First-principles data

Formula & Space group & Method & Remark & Compression modulus [GPa] \\
\hline
Ge5Si & P21/m & DFT (PBEsol) & - & 73 \\
AcCN$_{2}$F & P2$_{1}$/m & SevenNet-0 (machine-learned potential) & - & 67 \\
RbNaMg$_{2}$P$_{2}$ & P4mm & DFT (PBEsol) & - & 25 \\
SrMg$_{2}$Cu$_{2}$Sn$_{2}$ & R$\bar{3}$m & PET-MAD-S 1.6 (machine-learned potential) & - & 51 \\
HfRu$_{2}$Si$_{2}$ & I4/mmm & DFT (PBEsol) & - & 210 \\
K2PbSeTe & P21/m & PET-OMAD-S (machine-learned potential) & - & 13 \\
YSc$_{2}$Ag$_{3}$S$_{6}$ & P31m & hybrid DFT (HSE06) & - & 66 \\
ordered SnSe$_{1.5}$Te$_{0.5}$ & Pm & rVV10 & doubtful: it relaxed to a cell whose proportions differ from the given one's by over 8% & 33 \\
Li$_{2}$AgAsSeS$_{3}$ & Cm & DFT (PBEsol) & - & 39 \\
CoNiCu2 & R3m & PET-OMat-S (machine-learned potential) & - & 168 \\
Ti$_{2}$W$_{2}$AlC$_{3}$ & P$\bar{6}$m2 & PET-MAD-S 1.6 (machine-learned potential) & - & 210 \\
Ti$_{4}$CoNiAl$_{5}$ & Pm & DFT (r2SCAN) & - & 125 \\
TiCo$_{5}$Al$_{4}$ & P4/mmm & MACE-MPA-0 (machine-learned potential) & - & 179 \\
In4Ga4Se7Te & Pm & SevenNet-0+D3(BJ) (machine-learned potential) & - & 31 \\
Zr$_{4}$V$_{8}$W$_{4}$C$_{5}$N$_{3}$ & Fmm2 & MACE-MPA-0 (machine-learned potential) & - & 205 \\
Sc$_{2}$Zn$_{2}$Sn & P4/mbm & DFT (PBEsol) & - & 85 \\